Calculated properties

Formula, Space group, Case, Functional, Remark, Result
Au3LaAs2, "P-1, #2", "(1 0 0) slab, slab thickness = 8.4 Å", HSEsol, doubtful: it includes the strain energy of another functional's geometry, γ_surf 0.75 J/m²
LaPTe, "Pnma, #62", -, optPBE-vdW, doubtful: it includes the strain energy of another functional's geometry, ΔEf -1.28 eV atom⁻¹
MnV2Ti, "Immm, #71", "neutral Ti on the vanadium site, relative to the pure elements, supercell of 36 atoms", PBEsol, -, formation energy E_f 0.21 eV
TiPt, Pnma, "(010) surface, 8.9 Å film", r2SCAN, -, work function Φ 4.75 eV
Sc2Ag2SnS6, C2/m, "(010) surface, 5.6 Å film", HSE06, doubtful: it includes the strain energy of another functional's geometry, γ_surf 0.86 J/m²
TiNb5Mo6, Immm, "(001) surface, 6.8 Å film", PBEsol, -, calculated electronic band gap 0.00 eV
double perovskite TaHoBa2O6, -, "vanadium dopant on a Ta site, site fraction 1/4", r2SCAN, -, net spin magnetization integrated over the cell 16 μB; maximum spin magnetic moment on a single atom 3.881 μB
TaZr2S5Te, "Cm, #8", -, MACE-MPA-0 (machine-learned potential), doubtful: it includes the strain energy of another functional's geometry, ΔEf -1.23 eV atom⁻¹
InPdCoHf, "F-43m, #216", "Ni dopant on a Pd site, site fraction 1/8", PBEsol, -, ΔE_sub 0.40 eV
KCsS, "P4/nmm, #129", "(1 0 0) slab, slab thickness = 7.6 Å", HSEsol, doubtful: it includes the strain energy of another functional's geometry, γ_surf 0.27 J/m²
WMoTa2S3Se5, "Cm, #8", -, r²SCAN+D3(BJ), -, density of states N(E) averaged over approximately EF ± 0.4 eV 0.331 states/eV per atom; formation energy referenced to the Cm phases of Ta2Mo2S3Se5 and Ta2W2S3Se5 -0.615 meV/atom
Ga2Zr2La, "I4/mmm, #139", -, HSE06, -, density of states N(E) averaged over approximately EF ± 0.2 eV 1.030 states/eV per atom